DFT results

compound, system, method, remark, result
isolated As⁰–Se⁰ atom pair, "b = 0 trajectory on the lowest electronic state found, as a function of relative translational energy", scalar-relativistic r²SCAN, not checked against measurements, turning-point distance for a collision energy of 1 eV 1.702 angstrom; turning-point distance for a collision energy of 3 eV 1.644 angstrom; turning-point distance for a collision energy of 10 eV 1.509 angstrom; turning-point distance for a collision energy of 30 eV 1.314 angstrom; turning-point distance for a collision energy of 100 eV 1.049 angstrom; turning-point distance for a collision energy of 300 eV 0.816 angstrom
isolated Br⁰–Lu⁰ atom pair, "b = 0 trajectory on the lowest electronic state found, as a function of relative translational energy", scalar-relativistic LDA, not checked against measurements, turning-point distance for a collision energy of 1000 eV 0.672 angstrom; turning-point distance for a collision energy of 3000 eV 0.4962 angstrom
isolated Cr⁰–Os⁰ atom pair, "b = 0 trajectory on the lowest electronic state found, as a function of relative translational energy", scalar-relativistic CCSD(T), not checked against measurements, turning-point distance for a collision energy of 300 eV 0.844 angstrom; turning-point distance for a collision energy of 1000 eV 0.636 angstrom; turning-point distance for a collision energy of 3000 eV 0.4586 angstrom
an isolated pair of neutral Nb and Pt atoms, "lowest electronic state found, head-on collision, by centre-of-mass energy", scalar-relativistic MP2, "not checked against measurements; lacks spin-orbit coupling, which matters here", turning-point distance for a collision energy of 30 eV 1.400 angstrom; turning-point distance for a collision energy of 100 eV 1.176 angstrom
isolated S⁰–Cu⁰ atom pair, "b = 0 trajectory on the lowest electronic state found, as a function of relative translational energy", scalar-relativistic Hartree-Fock, not checked against measurements, turning-point distance for a collision energy of 1 eV 1.692 angstrom; turning-point distance for a collision energy of 3 eV 1.599 angstrom; turning-point distance for a collision energy of 10 eV 1.394 angstrom; turning-point distance for a collision energy of 30 eV 1.153 angstrom; turning-point distance for a collision energy of 100 eV 0.888 angstrom; turning-point distance for a collision energy of 300 eV 0.688 angstrom
isolated As⁰–Ru⁰ atom pair, "b = 0 trajectory on the lowest electronic state found, as a function of relative translational energy", scalar-relativistic MP2, "not checked against measurements; far from CCSD(T), as second order isn't enough", turning-point distance for a collision energy of 10 eV 1.510 angstrom
isolated Br⁰–Bi⁰ atom pair, "b = 0 trajectory on the lowest electronic state found, as a function of relative translational energy", scalar-relativistic MP2, "not checked against measurements; lacks spin-orbit coupling, which matters here", turning-point distance for a collision energy of 1 eV 2.036 angstrom; turning-point distance for a collision energy of 3 eV 1.945 angstrom; turning-point distance for a collision energy of 10 eV 1.765 angstrom; turning-point distance for a collision energy of 30 eV 1.530 angstrom; turning-point distance for a collision energy of 100 eV 1.232 angstrom
an isolated pair of neutral Zr and Re atoms, "lowest electronic state found, head-on collision, by centre-of-mass energy", scalar-relativistic r²SCAN, "not checked against measurements; r2SCAN's free Zr atom has a configuration that isn't the lowest in CCSD(T); lacks spin-orbit coupling, which matters here", turning-point distance for a collision energy of 1 eV 1.693 angstrom; turning-point distance for a collision energy of 3 eV 1.639 angstrom; turning-point distance for a collision energy of 10 eV 1.525 angstrom; turning-point distance for a collision energy of 30 eV 1.370 angstrom; turning-point distance for a collision energy of 100 eV 1.153 angstrom
isolated Cu⁰–Zr⁰ atom pair, "b = 0 trajectory on the lowest electronic state found, as a function of relative translational energy", scalar-relativistic MP2, not checked against measurements, turning-point distance for a collision energy of 300 eV 0.808 angstrom; turning-point distance for a collision energy of 1000 eV 0.604 angstrom; turning-point distance for a collision energy of 3000 eV 0.4231 angstrom
isolated Mn⁰–Xe⁰ atom pair, "b = 0 trajectory on the lowest electronic state found, as a function of relative translational energy", scalar-relativistic MP2, not checked against measurements, turning-point distance for a collision energy of 1 eV 2.613 angstrom; turning-point distance for a collision energy of 3 eV 2.180 angstrom; turning-point distance for a collision energy of 10 eV 1.748 angstrom; turning-point distance for a collision energy of 30 eV 1.437 angstrom; turning-point distance for a collision energy of 100 eV 1.128 angstrom; turning-point distance for a collision energy of 300 eV 0.873 angstrom
isolated H⁰–Ga⁰ atom pair, "b = 0 trajectory on the lowest electronic state found, as a function of relative translational energy", scalar-relativistic PBE0, not checked against measurements, turning-point distance for a collision energy of 1000 eV 0.1628 angstrom; turning-point distance for a collision energy of 3000 eV 0.0828 angstrom
isolated neutral Ir–Ir diatomic system, "b = 0 trajectory on the lowest electronic state found, as a function of relative translational energy", scalar-relativistic ωB97M-V, "not checked against measurements; lacks spin-orbit coupling, which matters here", turning-point distance for a collision energy of 1 eV 1.825 angstrom; turning-point distance for a collision energy of 3 eV 1.756 angstrom; turning-point distance for a collision energy of 10 eV 1.621 angstrom; turning-point distance for a collision energy of 30 eV 1.446 angstrom; turning-point distance for a collision energy of 100 eV 1.222 angstrom; turning-point distance for a collision energy of 300 eV 1.005 angstrom